{"formula": "SnBiSe3", "sg": "P21/m", "case": "(010) surface, 8.1 Å film", "xc": "PET-OMat-S (machine-learned potential)", "surface energy [J/m2]": 0.2}
{"formula": "Mg5Bi", "sg": "R32, No. 155", "case": "(10-10)-oriented surface, 8.0 Å film", "xc": "GGA-PBEsol", "surface energy [J/m2]": 0.6}
{"formula": "Ba3CaMg", "sg": "Cmcm, No. 63", "case": "(001)-oriented surface, 6.2 Å film", "xc": "GGA-PBEsol", "surface energy [J/m2]": 0.4}
{"formula": "Zr4NbGa3", "sg": "I4/mcm, No. 140", "case": "(101)-oriented surface, 11.7 Å film", "xc": "r2SCAN meta-GGA", "surface energy [J/m2]": 1.9}
{"formula": "Ba2Ag2S2Se", "sg": "C2/m, No. 12", "case": "(001)-oriented surface, 5.9 Å film", "xc": "MACE-MPA-0+D3(BJ) (machine-learned potential)", "surface energy [J/m2]": 0.5}
{"formula": "Ni3Sn", "sg": "Pmmn", "case": "(001) surface, 4.5 Å film", "xc": "MACE-MPA-0 (machine-learned potential)", "surface energy [J/m2]": 1.2}
{"formula": "half-Heusler NaCdAs", "case": "(110)-oriented surface, 4.6 Å film", "xc": "PET-OMAD-S (machine-learned potential)", "surface energy [J/m2]": 0.3}
{"formula": "Co8Al", "sg": "I4/mmm, No. 139", "case": "(110)-oriented surface, 10.5 Å film", "xc": "HSE06 hybrid DFT", "remark": "doubtful: it includes the strain energy of another functional's geometry", "surface energy [J/m2]": 1.8}
{"formula": "Ca3AgIn2", "sg": "P4/mmm, No. 123", "case": "(110)-oriented surface, 5.2 Å film", "xc": "HSE06 hybrid DFT", "remark": "doubtful: it includes the strain energy of another functional's geometry", "surface energy [J/m2]": 0.6}
{"formula": "Ag2In5Sn", "sg": "Cm", "case": "(010) surface, 6.4 Å film", "xc": "optPBE-vdW", "remark": "doubtful: it includes the strain energy of another functional's geometry", "surface energy [J/m2]": 0.4}
{"formula": "Ca2NiC2", "sg": "P-3m1, No. 164", "case": "(010)-oriented surface, 6.6 Å film", "xc": "PET-OMat-S (machine-learned potential)", "surface energy [J/m2]": 0.6}
{"formula": "CrMo3C2N2", "sg": "P3m1, No. 156", "case": "(11-20)-oriented surface, 7.0 Å film", "xc": "r2SCAN meta-GGA", "remark": "doubtful", "surface energy [J/m2]": 2.9}
{"formula": "beta-PtO2", "case": "(100)-oriented surface, 13.4 Å film", "xc": "HISS", "remark": "doubtful: it includes the strain energy of another functional's geometry", "surface energy [J/m2]": 2.5}
{"formula": "Sc4ZrRh5", "sg": "P4/mmm, No. 123", "case": "(110)-oriented surface, 4.5 Å film", "xc": "HSE06 hybrid DFT", "remark": "doubtful: it includes the strain energy of another functional's geometry", "surface energy [J/m2]": 1.6}
{"formula": "Ir2NiO6", "sg": "P42/mnm, No. 136", "case": "(001)-oriented surface, 4.6 Å film", "xc": "r2SCAN meta-GGA", "remark": "doubtful: it includes the strain energy of another functional's geometry", "surface energy [J/m2]": 2.9}
{"formula": "Hf3Ru2Ni", "sg": "P4/mmm", "case": "(110) surface, 6.8 Å film", "xc": "SevenNet-0 (machine-learned potential)", "surface energy [J/m2]": 1.7}
{"formula": "Y3CuO", "sg": "Cmcm", "case": "(100) surface, 3.6 Å film", "xc": "r2SCAN meta-GGA", "surface energy [J/m2]": 1.0}
{"formula": "V2Al3", "sg": "P4/m", "case": "(110) surface, 8.5 Å film", "xc": "GGA-PBEsol", "surface energy [J/m2]": 2.3}
{"formula": "Sc4IrNi2", "sg": "R-3m, No. 166", "case": "(0001)-oriented surface, 7.2 Å film", "xc": "GGA-PBEsol", "surface energy [J/m2]": 1.1}
{"formula": "La2Rh3Ge", "sg": "P63/mmc, No. 194", "case": "(10-10)-oriented surface, 14.6 Å film", "xc": "GGA-PBEsol", "surface energy [J/m2]": 1.4}
{"formula": "BaLa8Ir4", "sg": "C2/m", "case": "(110) surface, 4.1 Å film", "xc": "vdW-DF2", "remark": "doubtful: it includes the strain energy of another functional's geometry", "surface energy [J/m2]": 1.0}
{"formula": "YAuIn", "sg": "P-62m, No. 189", "case": "(10-10)-oriented surface, 6.6 Å film", "xc": "PET-OMAD-S (machine-learned potential)", "surface energy [J/m2]": 1.3}
{"formula": "Mg5In", "sg": "Amm2, No. 38", "case": "(100)-oriented surface, 9.7 Å film", "xc": "r2SCAN meta-GGA", "surface energy [J/m2]": 0.7}
{"formula": "Y3PtIn3Sn2", "sg": "P-62m", "case": "(10-10) surface, 13.0 Å film", "xc": "HSE06 hybrid DFT", "remark": "doubtful: it includes the strain energy of another functional's geometry", "surface energy [J/m2]": 0.7}
{"formula": "Y2AgSe", "sg": "Cmcm, No. 63", "case": "(110)-oriented surface, 11.7 Å film", "xc": "PET-OMAD-S (machine-learned potential)", "surface energy [J/m2]": 1.1}
{"formula": "AuAg4In", "sg": "P3m1", "case": "(11-20) surface, 4.4 Å film", "xc": "GGA-PBEsol", "surface energy [J/m2]": 1.0}
{"formula": "Sc3Ru2IrAl3", "sg": "P-62m, No. 189", "case": "(10-10)-oriented surface, 5.9 Å film", "xc": "DFT-LDA", "remark": "doubtful: it includes the strain energy of another functional's geometry", "surface energy [J/m2]": 1.9}
{"formula": "CaScSe2", "sg": "P4/nmm, No. 129", "case": "(100)-oriented surface, 9.9 Å film", "xc": "r2SCAN+rVV10", "surface energy [J/m2]": 1.0}
{"formula": "Pb3Sn3S2Se4", "sg": "P-3m1", "case": "(10-10) surface, 7.3 Å film", "xc": "HISS", "remark": "doubtful: it includes the strain energy of another functional's geometry", "surface energy [J/m2]": 0.2}
{"formula": "GdCrO3", "sg": "Pnma, No. 62", "case": "(100)-oriented surface, 11.0 Å film", "xc": "GGA-PBEsol", "remark": "not the ground state", "surface energy [J/m2]": 1.5}
{"formula": "LaVN2", "sg": "P3121, No. 152", "case": "(10-10)-oriented surface, 11.2 Å film", "xc": "PET-OMat-S (machine-learned potential)", "surface energy [J/m2]": 1.2}
{"formula": "Cs2PbCl2Br2", "sg": "I4/mmm, No. 139", "case": "(001)-oriented surface, 8.9 Å film", "xc": "r2SCAN meta-GGA", "surface energy [J/m2]": 0.1}